| Compound | Space group | Method | Result | experimental value |
|---|---|---|---|---|
| Hf6Cu8Be15 | Fm-3m | r²SCAN | width of the photon-energy interval showing hyperbolic behaviour 0.00 eV; chroma C* 3; CIE L* 81; a* (+ red, − green) -1; b* 3; smallest principal value of ħω_p 3.14 eV | - |
| BaGe₅ | No. 74 | r²SCAN | E_form -0.19 eV atom⁻¹ | - |
| ordered LiSn₀.₅Ge₀.₅O₂ | No. 8 | r²SCAN | magnetization M 0.00 Bohr magnetons per atom | - |
| In₆CdRb | No. 123 | r²SCAN+rVV10 | solar-weighted absorptance of a planar surface 31 %; plasmonic figure of merit −ε′/ε″ at 633 nm 0.43; 633 nm reflectivity 67 %; visible light transmittance of a film 10 nm thick 23 %; absolute reflectance anisotropy between polarizations at 633 nm 20 points; imaginary part of the interband dielectric function averaged over 800–2500 nm 50.9 | - |
| Cd₂P₃Cl | No. 15 | r²SCAN+rVV10 | pressure dependence of the mean index of refraction d⟨n⟩/dP 13.26 10⁻³ per GPa; largest stress-optical coefficient 30.1 per TPa; maximum acousto-optical figure of merit n⁶p²/(ρv³) for longitudinal sound waves 21.26 10⁻¹⁵ s³/kg; largest Brillouin scattering figure of merit n⁷p²/ρv 1030.2 10⁻⁹ m² s/kg | - |
| LuCsGeO₄ | No. 33 | r²SCAN, of the electrons alone, at long wavelengths | index of refraction (n) 1.651; Δn 0.016 | - |
| KP2N3F2 | P321 | HSE06 | computed VBM–CBM gap 6.23 eV | - |
| calcia | No. 194 | r²SCAN | E_form -3.05 eV atom⁻¹ | CaO (lime, Fm-3m): formation enthalpy -3.2903 eV/atom (298.15 K) |
| IrTeI | No. 11 | r²SCAN+rVV10 | D_calc 8.86 g/cm³; cohesion energy 4.07 eV atom⁻¹ | - |
| trilithium niobate | No. 42 | HSE06 | computed E_g (direct) 3.16 eV | - |
| SnGaSr₂ | No. 38 | r²SCAN | E_form -0.68 eV atom⁻¹ | - |
| AlCuSi₂As₄ | No. 121 | r²SCAN | cell volume per atom 21.1 A^3/atom | - |